DFT results

formula; space group; case; theory; remark; result
Na3BiSb2Te6; C2/m; -; PET-MAD-S 1.6 (machine-learned potential); -; incompressibility 29 GPa
orthorhombic As1 Ge1 Ni2 Y1; Fmm2, no. 42; -; MS-B86bl; -; density of states within about 0.4 eV of the Fermi energy 0.494 states/eV per atom
tetragonal Hf1 Nb1 Pd1; P4/nmm, no. 129; -; optB88-vdW; -; computed band gap 0.00 eV
trigonal Hg2 Mg1 S6 Zn3; P3m1, no. 156; pressurized to 0.5 GPa; DD-RSH-CAM; -; computed minimum direct band gap 2.358 eV
monoclinic Mg2 Nb2 O7; C2/m, no. 12; -; r2SCAN+rVV10; -; harmonic mean of the directional hole effective masses 1.498 mₑ
rhombohedral Cu3 Ni4 Pd1; R3̄m, no. 166; -; EAM (force field); -; Debye temperature derived from elastic moduli 377.1 K
CaGe2O5; P-1; +1% biaxial strain in the (100) plane; rigid-ion Morse (force field); without LO-TO splitting; highest optical phonon frequency at Γ 936 cm-1
tetragonal Ag1 Ge2 Li1 Sr1; I4̄m2, no. 119; -; r2SCAN meta-GGA; -; enthalpy of formation -0.47 eV atom⁻¹
PNO; Cc; -1.5% biaxial strain in the (001) plane; HSE12s; -; computed minimum direct band gap 7.593 eV
orthorhombic Ga2 In4 N1 P1 Sb4; Pmm2, no. 25; -; DFT (PBEsol); doubtful: the cell and its end members may not have kept one structure; enthalpy of mixing ΔH_mix from the Pmm2 end members In₆NPSb₄ and Ga₆NPSb₄ 45.58 meV atom⁻¹
orthorhombic Ge2 Mo1 Si2 W1; Cmmm, no. 65; -; r2SCAN meta-GGA; -; "ρ 9.362 g cm⁻³; ⟨d_NN⟩ 2.620 Å; length of lattice vector a 4.624 Å; length of lattice vector b 8.002 Å; unit-cell edge length c 4.614 Å; Mo-site bond length averaged over the 10 nearest neighbours 2.665 Å"
rhombohedral Al2 As4 Ga3 P1; R3m, no. 160; -; LAK; -; computed minimum direct band gap 1.883 eV